Task: estimate the DFT (r2SCAN) result for Ir2Pt (I4/mmm).
Answer: volume per atom 14.6 Å³/atom

Q: What does DFT (PBEsol) give for B2CuIr2Sc (Cmmm, no. 65) (remark: without LO-TO splitting)?
A: The highest optical phonon frequency at Γ is 644 cm^-1.

Q: What does DFT (r2SCAN) give for MgO4Te (I-4, no. 82)?
A: The electron effective mass m* is 0.73 m0.

Task: estimate the SOGGA result for TaNbAsP (Pc) (+1.5% biaxial strain in the (010) plane, other dimensions held).
Answer: E_strained − E_unstrained 10.54 meV atom⁻¹ and average in-plane stress (σxx + σyy)/2 (tensile > 0) 6.974 GPa

Q: What does WC give for NiSi (P63/mmc, no. 194) (remark: doubtful: it includes the strain energy of another functional's geometry)?
A: The structural energy difference relative to the Pnma form is 534.7 meV atom⁻¹.

Q: What does r2SCAN+rVV10 give for ordered IrGa0.5Al0.5 (P4/mmm, no. 123)?
A: The volume per atom is 13.6 Å³/atom.

Task: estimate the LMBJ result for Al2As4Sr3 (C2/c, no. 15) (pressurized to 0.5 GPa).
Answer: calculated band gap 1.74 eV

Task: estimate the DFT (r2SCAN) result for BaCuLa2 (P4mm, no. 99).
Answer: volume per atom 34.6 Å³/atom

Task: estimate the DFT (r2SCAN) result for CaSc2Au3 (P4/mmm).
Answer: softest optical mode frequency at q = 0 (negative if unstable) 48.72 cm^-1

Task: estimate the DFT (PBEsol) result for Pd7Ti (Fm-3m, no. 225) (+3% (001) biaxial strain, out-of-plane dimension fixed).
Answer: N(E) within ~0.2 eV of EF 1.155 states/eV per atom, E_strained − E_unstrained 32.11 meV atom⁻¹ and average in-plane stress (σxx + σyy)/2 (tensile > 0) 10.90 GPa

Q: What does vdW-DF-cx give for C4CrHfSi2 (P3m1, no. 156)?
A: The largest local magnetic moment (spin contribution) is 1.843 Bohr magnetons.

Q: What does rVV10 give for Hf2SnPtSe8 (P2/m)?
A: The softest optical mode frequency at q = 0 (negative if unstable) is -58.78 cm^-1.